DFT results

A neutral Al self-interstitial in CaAl<sub>2</sub>Se<sub>4</sub> (Cccm) (supercell of 28 atoms) was studied in PBEsol+D3(BJ) (remark: doubtful), where its net spin moment of the cell equals 0.500 μB and its largest spin moment on one atom equals 0.207 μB.
Sc<sub>2</sub>ZrGa<sub>2</sub> (101) (P4/mbm) (t<sub>film</sub> = 12.3 Å) was studied in r²SCAN+SOC (remark: doubtful: it includes the strain energy of another functional's geometry), where its surface energy equals 1.51 J/m2.